Computed values

inward diffusion of Cl at the Al-terminated γ-TiAl(110) surface, indices of the four-atom cell, 1.5 Cl atoms/nm², from its most stable site up to 2.15 Å deep to that 2.15 to 5 Å deep by RPBE on rescaled rev-vdW-DF2 geometries (remark: not checked against measurements; metastable, as a structure with a displaced host atom lies lower; a lower minimum on the outer side makes the barrier from there higher; the saddle leads to a state with a displaced host atom) => effective barrier for the overall process, ZPE not included 1.88 eV
α-cristobalite SiO2(101) surface with 4.9 single silanol groups per nm², band of the Hf-Cl stretch of Cl bonded to Hf (mixed with the motion of the slab's own bonds; 3 modes per cell) at the reacting site after the step Al-O-H* + HfCl4 → Al-O-HfCl3* + HCl (earlier: AlMe3 monomer binds at O-H and loses Me as CH4, then H2O replaces the grafted group's Me with OH, releasing CH4 (twice)), 1.6 nm² cell by PBEsol (remark: such values missed their lab check in r2SCAN+rVV10; the product may have lower forms; less sure, as it couples to atoms that were held) => mean harmonic wavenumber weighted by IR intensity 363 cm⁻¹
ordered Ga0.125Al0.875N (Cm), calcium substitutional on gallium, an ordered alloy by r2SCAN with HSE06 band edges + a polaron self-interaction correction (remark: such peaks were too low in GaN; this method missed its lab check on levels) => emission maximum assuming radiative electron capture by a center of charge 0 3.10 eV
wurtzite GaN (P63mc), W on Ga's site, charge +2, spin 1/2, about Cs symmetry, nucleus: Ga with 4 N at 1.92 to 2.03 Å, 3.27 Å from the atom with the most spin, mean of 2 alike by DD-PBE0 on HSE06 geometries => ⁶⁹Ga quadrupolar coupling constant CQ 28.8 MHz, Voronoi atomic spin population ρ 0.007 electrons
gaseous AlCl2(OPh), name: dichloro(phenoxo)aluminium by binary-encounter-Bethe (BEB) theory on Hartree-Fock orbitals with an ωB97M-V threshold (remark: this method missed its lab check) => maximum total electron ionization cross section σ_max 21.5 Å²
monoclinic HfO2(010) between TiN(001) electrodes with 7.5 more O per nm², N atom (bonded to 5 Ti at 1.95 to 2.42 Å; 2.9 Å from the defect's centre; 0.3 Å into the electrode from the electrode's outer plane) at O on N's site (0.3 Å into the electrode from the electrode's outer plane) in a stack by r2SCAN ΔSCF (remark: atoms' shifts narrowly missed their lab check; one small model of the interface) => N 1s binding energy shift with respect to the same atom without the defect 0.21 eV
perovskite BaTiO3 with 4 K for Ba and 4 Ta for Ti in 8 formula units, one quasi-random cell, stress-free, space group Cc, pseudocubic axes a ≤ b ≤ c by PBEsol on r2SCAN+rVV10 geometries (remark: not checked against measurements) => average barium Born charge along a 2.73 e, site-averaged b-axis Born effective charge of barium 2.77 e, Born effective charge along c averaged over all Ba ions 2.77 e, average potassium Born charge along a 1.17 e, site-averaged b-axis Born effective charge of potassium 1.18 e, Born effective charge along c averaged over all K ions 1.18 e
one additional Co atom in normal-density a-SiO2 (bond-switching model), Fermi level at mid-gap by DD-PBE0 on r2SCAN geometries (remark: not checked against measurements; the glass is a bond-switching model) => energetically favoured charge state 1 e
clean W(110), C atom (bonded to 3 H and Pt; one of 2 alike) of intact adsorbed Pt(MeCp)Me3, coverage 0.88 per nm² by r2SCAN on r2SCAN+rVV10 geometries (remark: partly dissociated, with a bond stretched by over 18%; at best metastable, as a reacted form is lower) => C Bader charge (ground state) -0.11 e, Bader charge on C in the core-hole state, including the charge of the hole -1.07 e, gain in QTAIM electron population of the adsorbate due to the core hole (exaggerates the charge transfer) 0.85, range of initial-state C 1s core-level shifts among like atoms (max − min) 0.10 eV
InAlP2 (P-4m2), Ir on Al's site by r2SCAN (remark: this charge state isn't settled) => minimum Ir–P interatomic distance in charge state 0 2.30 Å, off-center distance of the Ir dopant, charge state 0 0.22 Å, minimum Ir–P interatomic distance in charge state -1 2.31 Å, off-center distance of the Ir dopant, charge state -1 0.17 Å, minimum Ir–P interatomic distance in charge state -2 2.32 Å, off-center distance of the Ir dopant, charge state -2 0.20 Å
Mo(C6H6)2(g) + 4 SiH2I2(g) → MoSi2(s) + 2 C6H6(g) + 2 SiI4(g) + 4 H2(g) by RPBE//rev-vdW-DF2 (remark: this method missed its lab check, putting depositions too far uphill) => ZPE-uncorrected reaction energy (electronic energies only) -2.97 eV, thermodynamic driving force as ΔG of reaction at 200 °C, each gas at 1 bar -4.40 eV, thermodynamic driving force as ΔG of reaction at 300 °C, each gas at 1 bar -4.67 eV, thermodynamic driving force as ΔG of reaction at 400 °C, each gas at 1 bar -4.95 eV
(-111) surface of β-ZrF4, reaction Zr* + 4 F* + H2(g) → Zr vacancy + ZrHF3(g) + HF(g) at a top Zr atom (originally bonded to 6 F), 1.80 nm² cell by rev-vdW-DF2//r2SCAN+rVV10 (remark: r2SCAN+rVV10 missed its lab check on which materials etch) => overall reaction energy per atom removed 4.23 eV
elemental silicon-I, substitutional zinc next to an interstitial fluorine atom, in its lowest form at each charge by HSE06 (remark: the spin is unsure) => relaxation volume in charge state +1 with the Fermi level at the valence band maximum 16.5 Å³, trace of the relaxation volume tensor for q = +1, EF at the CBM 13.7 Å³, formation energy shift per percent of tensile biaxial (001) strain, q = +1, at EF = EV -127 meV/%, rate of change of the formation energy with uniaxial-stress tensile strain along [110], q = +1, Fermi energy at the valence band edge, lowest value over orientations -101 meV/%, max. dE_f/dε over orientations (uniaxial stress ∥ [110], tensile ε > 0, q = +1, EF = E_VBM) -18 meV/%
unsupported 8-cation-layer HfO2 (-101) slab cleaved from the monoclinic P21/c phase, with 5 H2O taken up on each face per 35 Å² cell by one-shot HSE06 on r2SCAN+rVV10 orbitals and geometries (remark: not checked against measurements; some molecules are loosely bound and turn easily; sensitive to the arrangement of H; the k-mesh can miss a band edge) => E_vac − E_VBM averaged over both surfaces 6.71 eV, electron affinity χ (two-surface average) 0.92 eV
amorphous indium gallium oxide with an atomic In:Ga ratio of 2:1, In atom (neighbours O at 2.11, 2.12, 2.14 and 2.36 Å; H at 1.78 Å; nearest metal Ga at 3.04 Å; 1.78 Å from the defect) at interstitial H (charge -1; as H on metal; nearest metals In at 1.8 Å, In at 2.0 Å, Ga at 2.4 Å, Ga at 3.3 Å and Ga at 3.6 Å) by r2SCAN (remark: not checked against measurements; a learned potential made the glass; usually not the lowest form at this charge; without the cell's charged background, about 0.2 eV higher per unit of positive charge; with the core hole its sign may differ) => initial-state In 1s core-level binding energy shift relative to the In average in the defect-free film 0.18 eV, In 1s BE shift (initial state only, same atom, defective minus pristine) -0.34 eV
gas-phase protonolysis SiF(CH3)2(N(CH3)2) + HF → SiF2(CH3)(N(CH3)2) + CH4 by ωB97M-V//ωB97X-D3(BJ) (remark: this method missed its lab check on activation energies) => enthalpic barrier at 298 K from infinitely separated reactants along the singlet reaction path 115.3 kJ/mol